Simulation summary

compound, symmetry, case, method, remark, result
zirconium titanium vanadium nitride (Zr2Ti2VN5), I4mm, "neutral vanadium antisite on the Zr site (site 1 of 2), 50-atom supercell", HSE06, -, total spin magnetic moment of the cell 10.89 Bohr magnetons; largest single-site spin moment (m_max) 1.917 Bohr magnetons
Pt2NiGe4, R-3m, "(11-20) surface, 3.9 Å film", r²SCAN, -, mean nearest-neighbour (NN) spacing 2.379 Å; separation of the film's two opposite outermost atomic planes 2.559 Å
hafnium germanide (Hf3Ge2), P4/mbm, "substitutional Co impurity at the Hf site (4-fold site), 1-in-18 replacement", r²SCAN, -, density of states N(E) averaged over approximately EF ± 0.4 eV 0.535 states/eV per atom; near-EF spin polarization 0.21 %; total spin magnetic moment of the cell 1.859 Bohr magnetons; largest single-site spin moment (m_max) 1.957 Bohr magnetons
MoVS3Se, -, "substitutional I impurity at the S site (site 2 of 3) in a sheet, I doping level: 8.33%", HSE06, -, density of states N(E) averaged over approximately EF ± 0.4 eV 0.267 states/eV per atom
CoNi3Cu4, R3m, "(11-20) surface, 6.2 Å film", r2SCAN+rVV10, doubtful: it includes the strain energy of another functional's geometry, γ_surf 2.48 J/m²
rock-salt BaTe, -, -, r²SCAN, -, longitudinal wave speed cL in a polycrystal 3.308 km/s; transverse wave speed cT in a polycrystalline solid 1.898 km/s; Debye temperature from elastic constants 177.7 K
Ag-Cu compound Ag5Cu3, C2/m, -, r²SCAN, -, shortest interatomic distance 2.480 Å
Hf-Pd-In compound HfPd2In, P4/mmm, "substitutional Mg impurity at the In site, at a (001) biaxial strain of +1.6% (ordered structure's axes), site fraction 1/8", rev-vdW-DF2, doubtful: it includes the strain energy of another functional's geometry, substitutional energy -0.26 eV